crystal & system & method & remark & result \\
\hline
an O vacancy with added Cl near the interface of orthorhombic HfO2(100) on amorphous SiO2 & 0.7 Å into the orthorhombic HfO2 from interface 1 & TASK & one site in one model; a metastable level in HSE06; the same calculation in HSE06 missed its lab check & CTL (+1/0) relative to the o-HfO$_2$ VBM 5.29 eV; CTL (0/-1) relative to the o-HfO$_2$ VBM 4.94 eV \\
interstitial hydrogen near the interface between amorphous Al$_2$O$_3$ and the underlying amorphous SiO$_2$ & 4.3 Å into the amorphous SiO2 from interface 2, bonded to 1 O at charge +1, bonded to 1 Si at charge -1 & HISS & one site in one model; its depth differs with its charge; the same calculation in HSE06 missed its lab check & trap energy E$_T$ − E$_V$ for the +1/-1 transition, with respect to the a-Al$_2$O$_3$ valence band 4.83 eV \\
cubic SrTiO$_3$ (Pm-3m) doped with Nb on 6.25% of the Ti sites (1.0×10²¹ cm⁻³) & periodic array of neutral dopants, at the undoped r2SCAN lattice, no spin-orbit coupling & HSE06 on r2SCAN geometries & not checked against measurements; forms that distort the whole host were lower & band velocity at the Fermi surface normalized to the undoped band's (corrected for the dopant array's band folding) 1.05; unfolded-band spectral weight at k$_F$ 96 %; site-projected band weight on Nb (Fermi surface) 5.7 %; percentage contribution of the replaced atom to the undoped band at the Fermi level 6.1 % \\
amorphous phase of InGaZnO$_4$ (3 K/ps quench) & Ga atom (bonded to 4 O; 2.41 Å from the defect) at interstitial H (charge -1; as a hydroxyl; nearest metals Ga at 2.4 Å, Zn at 2.4 Å, In at 2.5 Å, In at 2.8 Å and Ga at 3.3 Å) & LAK on r2SCAN geometries & such values missed their lab check; a learned potential made the glass; it may ionize in a larger cell; metals trap two of the electrons, and in HSE06 such forms are almost never as stable as charge +1; includes a lasting rearrangement of the glass; the sign means little, as η is near 1 & C_Q(⁷¹Ga) 11.1 MHz \\